Computed values

## zircon-type thulium vanadate, (100) facet, terminated by O over TmVO<sub>2</sub>
r2SCAN meta-GGA results
remark: 4f levels left out
energy of occupied surface states above the valence band maximum: 0.40 eV
azimuthally averaged tensile surface stress: 1.6 N/m

## Al(IO3)3 (space group P63), (11-20) surface, ending in half a plane of Al over O
r2SCAN meta-GGA results
energy of occupied surface states above the valence band maximum: 0.41 eV
depth of empty surface states below the conduction band minimum: 0.63 eV
azimuthally averaged tensile surface stress: 0.3 N/m

## CrGa<sub>2</sub>MoO<sub>6</sub> (space group C2/c, No. 15), (110) facet, terminated by O over Cr
r²SCAN+U results
energy of occupied surface states above the valence band maximum: 0.16 eV
depth of empty surface states below the conduction band minimum: 0.35 eV
azimuthally averaged tensile surface stress: -0.1 N/m

## α-ferrous sulfate, (110) facet, terminated by O over S and 2 O
r²SCAN+U results
energy of occupied surface states above the valence band maximum: 0.13 eV
azimuthally averaged tensile surface stress: 0.4 N/m

## C<sub>30</sub>H<sub>28</sub>Co<sub>2</sub>N<sub>6</sub>O<sub>10</sub> (space group P-1, No. 2), (001) facet, terminated by N over 2 H
r²SCAN+rVV10 results
energy of occupied surface states above the valence band maximum: 0.11 eV
depth of empty surface states below the conduction band minimum: 0.11 eV
azimuthally averaged tensile surface stress: 0.5 N/m

## rubidium indium pyrophosphate (RbInP<sub>2</sub>O<sub>7</sub>) (space group P2<sub>1</sub>/c, No. 14), (001) facet, terminated by half a plane of O over O
r2SCAN meta-GGA results
energy of occupied surface states above the valence band maximum: 0.44 eV
depth of empty surface states below the conduction band minimum: 0.54 eV
azimuthally averaged tensile surface stress: 0.9 N/m

## Na2Ni(SO4)2·4H2O (space group P21/c), (001) surface, ending in O over H
r²SCAN+U results
energy of occupied surface states above the valence band maximum: 0.22 eV
azimuthally averaged tensile surface stress: 0.2 N/m

## MgAl4O7 (space group C2/c), (100) surface, ending in O over Al
r2SCAN meta-GGA results
energy of occupied surface states above the valence band maximum: 0.41 eV
azimuthally averaged tensile surface stress: -3.3 N/m

## BiO<sub>9</sub>Ta<sub>3</sub> (space group P2<sub>1</sub>/m, No. 11), (10-2) facet, terminated by 2 O over 2 O and O
r2SCAN meta-GGA results
energy of occupied surface states above the valence band maximum: 0.65 eV
azimuthally averaged tensile surface stress: 0.8 N/m

## C₅H₉ErN₂O₈ (100) surface (space group C222₁, no. 20), terminated by half a plane of H₆C₄ over 2 H
r²SCAN+rVV10 results
remark: 4f levels left out
energy of occupied surface states above the valence band maximum: 0.57 eV
depth of empty surface states below the conduction band minimum: 0.14 eV
azimuthally averaged tensile surface stress: 0.1 N/m

## CrGaO<sub>6</sub>Te (space group P4<sub>2</sub>nm, No. 102), (100) facet, terminated by 3 O over GaCrTe
r²SCAN+U results
energy of occupied surface states above the valence band maximum: 0.93 eV
depth of empty surface states below the conduction band minimum: 0.25 eV
azimuthally averaged tensile surface stress: 1.4 N/m

## HfO<sub>6</sub>Si<sub>2</sub> (space group C2/c, No. 15), (110) facet, terminated by O over HfO
r2SCAN meta-GGA results
energy of occupied surface states above the valence band maximum: 0.33 eV
depth of empty surface states below the conduction band minimum: 0.48 eV
azimuthally averaged tensile surface stress: 2.3 N/m

## mullite-type Bi<sub>2</sub>Fe<sub>2</sub>Ga<sub>2</sub>O<sub>9</sub>, (100) facet, terminated by Bi over GaO
r²SCAN+U results
energy of occupied surface states above the valence band maximum: 0.48 eV
azimuthally averaged tensile surface stress: -0.4 N/m

## BaH<sub>3</sub>NaPd (space group P6<sub>3</sub>/mmc, No. 194), (0001) facet, terminated by half a plane of Na over BaPdH<sub>3</sub>
r2SCAN meta-GGA results
energy of occupied surface states above the valence band maximum: 0.33 eV
depth of empty surface states below the conduction band minimum: 0.61 eV
azimuthally averaged tensile surface stress: 0.4 N/m

## CaO<sub>8</sub>P<sub>2</sub>Si (space group C2/m, No. 12), (112) facet, terminated by O over O and P
r2SCAN meta-GGA results
energy of occupied surface states above the valence band maximum: 1.49 eV
depth of empty surface states below the conduction band minimum: 0.11 eV
azimuthally averaged tensile surface stress: -0.4 N/m

## tantalum oxynitride (TaON) (space group C2/m, No. 12), (100) facet, terminated by N over Ta
r2SCAN meta-GGA results
energy of occupied surface states above the valence band maximum: 0.11 eV
azimuthally averaged tensile surface stress: 0.7 N/m